r²SCAN predicts that F6 Fr2 Li1 Tl1 (Fm-3m) has a m*_DOS (electrons) of 0.78 m_0, an effective density of states in the conduction band at room temperature of 1.7e+19 per cm³, an energy difference between the first and second conduction bands of 4.81 eV, a hole eff. mass of 2.8 m_0, a hole density-of-states effective mass of 5.4 m_0 and a 300 K effective density of valence-band states N_V of 3.1e+20 per cm³.

r²SCAN gives Ca6 O8 Zr1 (Fm-3m) a m*_DOS (electrons) of 1.7 m_0, an effective density of states in the conduction band at room temperature of 5.8e+19 per cm³, an energy difference between the first and second conduction bands of 0.00 eV, a hole eff. mass of 4.1 m_0, a hole density-of-states effective mass of 12 m_0 and a 300 K effective density of valence-band states N_V of 9.9e+20 per cm³.

r²SCAN+rVV10 predicts that Br4 Pb1 Tl2 (Pbam) has a m*_DOS (electrons) of 1.2 m_0, an effective density of states in the conduction band at room temperature of 3.1e+19 per cm³, an energy difference between the first and second conduction bands of 0.00 eV, a hole eff. mass of 0.83 m_0, a hole density-of-states effective mass of 0.99 m_0 and a 300 K effective density of valence-band states N_V of 2.5e+19 per cm³.

r²SCAN+rVV10 gives Ba2 Se2 Sn1 Te2 (P2_1/m) a m*_DOS (electrons) of 0.67 m_0, an effective density of states in the conduction band at room temperature of 1.4e+19 per cm³, an energy difference between the first and second conduction bands of 0.24 eV, a hole eff. mass of 0.52 m_0, a hole density-of-states effective mass of 0.67 m_0 and a 300 K effective density of valence-band states N_V of 1.4e+19 per cm³.

r²SCAN predicts that MnN (manganese mononitride) (P-1) has a m*_DOS (electrons) of 1.7 m_0, an effective density of states in the conduction band at room temperature of 5.7e+19 per cm³, an energy separation to the next conduction band of the same spin of 0.15 eV, a hole eff. mass of 1.3 m_0, a hole density-of-states effective mass of 3.5 m_0 and a 300 K effective density of valence-band states N_V of 1.6e+20 per cm³.

r²SCAN+rVV10 gives Ag1 Tb1 Te2 (P-42_1m) a m*_DOS (electrons) of 0.69 m_0, an effective density of states in the conduction band at room temperature of 1.4e+19 per cm³, an energy difference between the first and second conduction bands of 0.07 eV, a hole eff. mass of 0.45 m_0, a hole density-of-states effective mass of 0.44 m_0 and a 300 K effective density of valence-band states N_V of 7.3e+18 per cm³.

r²SCAN+rVV10 predicts that As1 Ba1 Cu1 S4 (I-4) has a m*_DOS (electrons) of 1.4 m_0, an effective density of states in the conduction band at room temperature of 4.1e+19 per cm³, an energy difference between the first and second conduction bands of 1.14 eV, a hole eff. mass of 1.7 m_0, a hole density-of-states effective mass of 1.5 m_0 and a 300 K effective density of valence-band states N_V of 4.5e+19 per cm³.

r²SCAN gives Y2O2Te (P63/mmc) a m*_DOS (electrons) of 1.1 m_0, an effective density of states in the conduction band at room temperature of 2.7e+19 per cm³, an energy difference between the first and second conduction bands of 0.35 eV, a hole eff. mass of 0.61 m_0, a hole density-of-states effective mass of 1.2 m_0 and a 300 K effective density of valence-band states N_V of 3.5e+19 per cm³.

r²SCAN predicts that Cs2 F3 Li1 (C2/m) has a m*_DOS (electrons) of 0.47 m_0, an effective density of states in the conduction band at room temperature of 8.1e+18 per cm³, an energy difference between the first and second conduction bands of 0.72 eV, a hole eff. mass of 4.7 m_0, a hole density-of-states effective mass of 8.9 m_0 and a 300 K effective density of valence-band states N_V of 6.7e+20 per cm³.

r²SCAN+rVV10 predicts that C8H8Cl2O4S (P-1) has a m*_DOS (electrons) of 8.7 m_0, an effective density of states in the conduction band at room temperature of 6.4e+20 per cm³, an energy difference between the first and second conduction bands of 0.02 eV, a hole eff. mass of 34 m_0, a hole density-of-states effective mass of 18 m_0 and a 300 K effective density of valence-band states N_V of 1.9e+21 per cm³.

r²SCAN predicts that Al1 Cs3 Ge2 O7 (C2/c) has a m*_DOS (electrons) of 0.43 m_0, an effective density of states in the conduction band at room temperature of 7e+18 per cm³, an energy difference between the first and second conduction bands of 1.54 eV, a hole eff. mass of 19 m_0, a hole density-of-states effective mass of 17 m_0 and a 300 K effective density of valence-band states N_V of 1.8e+21 per cm³.

r²SCAN+U predicts that Na4MnSbO6 (P1) has a m*_DOS (electrons) of 3.6 m_0, an effective density of states in the conduction band at room temperature of 1.7e+20 per cm³, an energy separation to the next conduction band of the same spin of 2.08 eV, an energy distance to the bottom of the conduction band of opposite spin of 0.92 eV, a hole eff. mass of 4.7 m_0 and a hole density-of-states effective mass of 5.9 m_0.

r²SCAN+rVV10 predicts that Cl3 Pr1 Y1 (C2/m) has a m*_DOS (electrons) of 4.8 m_0, an effective density of states in the conduction band at room temperature of 2.6e+20 per cm³, an energy difference between the first and second conduction bands of 0.04 eV, a hole eff. mass of 2.2 m_0, a hole density-of-states effective mass of 5.2 m_0 and a 300 K effective density of valence-band states N_V of 3e+20 per cm³.

r²SCAN+rVV10 gives As2 Sn2 Te5 (P-3m1) a m*_DOS (electrons) of 0.62 m_0, an effective density of states in the conduction band at room temperature of 1.2e+19 per cm³, an energy difference between the first and second conduction bands of 0.12 eV, a hole eff. mass of 0.11 m_0, a hole density-of-states effective mass of 0.52 m_0 and a 300 K effective density of valence-band states N_V of 9.4e+18 per cm³.

r²SCAN gives rhombohedral K2LiAlF6 (R-3m) a m*_DOS (electrons) of 0.57 m_0, an effective density of states in the conduction band at room temperature of 1.1e+19 per cm³, an energy difference between the first and second conduction bands of 1.65 eV, a hole eff. mass of 8.8 m_0, a hole density-of-states effective mass of 6.6 m_0 and a 300 K effective density of valence-band states N_V of 4.2e+20 per cm³.

r²SCAN predicts that La1 N4 Na2 Re1 (Pmn2_1) has a m*_DOS (electrons) of 7.7 m_0, an effective density of states in the conduction band at room temperature of 5.3e+20 per cm³, an energy difference between the first and second conduction bands of 0.00 eV, a hole eff. mass of 3.3 m_0, a hole density-of-states effective mass of 6.2 m_0 and a 300 K effective density of valence-band states N_V of 3.8e+20 per cm³.